{"formula": "InGaZnO4 in the amorphous state", "case": "O vacancy (charge +1; the missing O was bonded to 1 In, 1 Ga and 1 Zn; nearest metals Ga at 1.7 Å, Zn at 2.1 Å, In at 2.4 Å, Zn at 3.0 Å and Ga at 3.5 Å)", "xc": "DFT-HSE06", "remark": "not checked against measurements; a learned potential made the glass", "energy with respect to the mean of the two adjacent charge states (positive means this state is never stable) [eV]": 0.62}